Q: What does r2SCAN + SOC give for CaO2 in I4/mmm?
A: The valence spin splitting is 0.00 meV, the valence spin splitting coefficient α is 0.00 eV Å, the conduction spin splitting is 0.00 meV and the conduction spin splitting coefficient α is 0.00 eV Å.

Q: What does r2SCAN + SOC give for TlCr2RhO8 in P-3m1?
A: The valence spin splitting is 0.00 meV, the valence spin splitting coefficient α is 0.00 eV Å, the conduction spin splitting is 0.00 meV and the conduction spin splitting coefficient α is 0.00 eV Å.

Task: estimate the r2SCAN + SOC result for C13H12N4O2 in P21/m, No. 11.
Answer: valence spin splitting 0.00 meV, valence spin splitting coefficient α 0.00 eV Å, conduction spin splitting 0.00 meV and conduction spin splitting coefficient α 0.00 eV Å

Q: What does r2SCAN + SOC give for Ca2CdBiP in Cmc21?
A: The valence spin splitting is 35 meV, the valence spin splitting coefficient α is 0.90 eV Å, the conduction spin splitting is 18 meV and the conduction spin splitting coefficient α is 0.60 eV Å.